Computed values

rev-vdW-DF2//r2SCAN+rVV10 run on bare W(110), reaction Ru(EtCp)2 → C14H17Ru* + H* (by C-H scission; Ru(EtCp)2 = bis(ethylcyclopentadienyl)ruthenium) at a full inhibitor layer of ethanol (bound by EtOH → C2H5O* + ½ H2; 6.7 per nm²), 1.48 nm² cell (remark: not checked against measurements) finished: reaction energy (from the separated reactants to the adsorbed products) = 1.45 eV
optB88-vdW//rev-vdW-DF2 run on CH2CH* → C2H2* + H* on Si-terminated TiSi(210) (b < c < a) (remark: not checked against measurements) finished: reaction energy (each species adsorbed separately) = 0.08 eV
r2SCAN+rVV10//rev-vdW-DF2 run on elementary step Mo(OH)* + * → Mo* + OH* on Mo(110) (remark: this method puts whole depositions too far uphill) finished: reaction energy (each species adsorbed separately) = -0.44 eV
RPBE//rev-vdW-DF2 run on reaction Al(C2H5)3* + Ti(N(CH3)2)2Cl2* → Al(C2H5)3Cl* + Ti(N(CH3)2)2Cl* on Al-terminated γ-TiAl(110) (remark: this method puts whole depositions too far uphill) finished: reaction energy (each species adsorbed separately) = -0.33 eV